Computed values

1. Si(110) surface with all other sites capped by H, band of the Si-Si stretch of SiH3 bonded to Si (mixed with the motion of the slab's own bonds; one mode per cell) at the reacting site after the step SiH4(g) → SiH3* + H* (at two bonded surface atoms (bare Si and bare Si)), 1.3 nm² supercell: PBEsol (remark: not checked against measurements; the product may have lower forms; less sure, as it couples to atoms that were held; rough, from few k-points) integrated IR absorption intensity per cell, summed over both in-plane polarisations 10 km/mol
2. α-cristobalite SiO2(101) with 4.9 NH2 per nm², band of the antisymmetric Si-C stretch of CH3 bonded to Si (mixed with the rock of CH3 bonded to Si; motion of the slab's own bonds; the lower in wavenumber of 2 such; one mode per cell) at the reacting site after the step N-H* + SiMe3(NMe2) → N-SiMe3* + HNMe2, 1.6 nm² cell: PBEsol (remark: not checked against measurements; one of several forms of this termination; the product may have lower forms; less sure, as it couples to atoms that were held; rough, from few k-points) integrated IR absorption intensity per cell, summed over both in-plane polarisations 73 km/mol
3. Ge(100)-(2×1) with 0.5 ML OH and 0.5 ML H (one of each on every dimer, OH all on one side of the row), band of the umbrella of CH3 bonded to C (mixed with the wag of CH2 bonded to C and N; 3 modes per cell) at the reacting site after the step O-H* + Hf(NEtMe)4 → O-Hf(NEtMe)3* + HNEtMe, 1.3 nm² supercell: rev-vdW-DF2 (remark: not checked against measurements; the product may have lower forms) infrared band strength per cell for out-of-plane polarisation 3.9 km/mol
4. (0001) face of beta-Si₃N₄ carrying 6.0 NH₂ sites and 6.0 NH sites per nm², band of the antisymmetric C-H stretch of CH3 bonded to N (2 modes per cell) at the reacting site after the step N-H* + SiMe2(NMe2)2 → N-SiMe2(NMe2)* + HNMe2, 1.5 nm² supercell: PBEsol (remark: not checked against measurements; the product may have lower forms; rough, from few k-points) integrated IR absorption intensity per cell, summed over both in-plane polarisations 22 km/mol
5. hydroxylated α-Al2O3(0001), with 15.3 bridging OH per nm², band of the rock of CH3 bonded to C (the lower in wavenumber of 2 such; 2 modes per cell) at the reacting site after the step O-H* + Hf(MeCp)2Me(OMe) → O-Hf(MeCp)2(OMe)* + CH4, 1.4 nm² cell: PBEsol (remark: not checked against measurements; the product may have lower forms) infrared band strength per cell for out-of-plane polarisation 0.0 km/mol
6. bare Ru(0001), band of the Al-Cl stretch of Cl bonded to Al and Ru (one mode per cell) at the reacting site after the step AlCl3 → AlCl2* + Cl*, 1.0 nm² cell: rev-vdW-DF2 (remark: not checked against measurements; the product may have lower forms) infrared band strength per cell for out-of-plane polarisation 5.0 km/mol
7. clean Si0.25Ge0.75(001)-2×1, band of the bend of SiH bonded to two Ge and Si (2 modes per cell) at the reacting site after the step GeH4(g) → GeH3* + H* (at the two atoms of one dimer (bare Si and bare Si)), 2.5 nm² supercell: PBEsol (remark: not checked against measurements; the product may have lower forms; rough, from few k-points) integrated IR absorption intensity per cell, summed over both in-plane polarisations 750 km/mol